First-principles data

According to DFT (LDA), CoNi2SiGe5 (space group Imm2) (remark: doubtful: it includes the strain energy of another functional's geometry) has a heat of formation of -0.3 eV per atom.

At the DFT (PBEsol) level, PtPdNi2SiGe3 (space group Pm) shows a heat of formation of -0.5 eV per atom.

According to DFT (PBE), the (11-20) face of InCu2Sb (space group P-6m2) (slab thickness = 8.4 Å) has an average nearest-neighbor distance of 2.607 Å, a vertical distance between the film's topmost and bottommost nuclei of 6.459 Å and a shortest interatomic distance d_min of 2.490 Å.

At the DFT (PBE) level, the (100) surface of Ta5VC6 (space group C2/m) (13.2 Å film) shows a work function Φ of 3.7 eV.

According to DFT (PBEsol), Ba4Cl5F3 (space group Pm) has a density of 4.390 g/cm3, an average nearest-neighbor distance of 2.788 Å, an a of 7.413 Å, a lattice parameter b of 4.494 Å, a lattice parameter c of 8.981 Å and a ∠(a, c) of the conventional cell of 97.82 °.

At the DFT (LDA) level, the (11-20) face of WC-type niobium(III) nitride (space group P-6m2) (slab thickness = 5.9 Å) (remark: doubtful: it includes the strain energy of another functional's geometry) shows a surface energy σ of 3.4 J m-2.

According to DFT (PBE), ordered MoAs0.5P0.5 (space group Pmn21) (remark: without LO-TO splitting) has a highest phonon wavenumber at q = 0 (without LO–TO splitting) of 383 cm⁻¹.

According to RPBE, the Ta_Ti defect in cubic strontium titanium trioxide (1 in every 8 substituted) has a theoretical largest energy gap near the Fermi level of 2.047 eV and a theoretical gap between the highest occupied and lowest unoccupied levels of 0.000 eV. In experiments on undoped SrTiO3 (perovskite, Pm-3m), the band gap is 3.3 eV.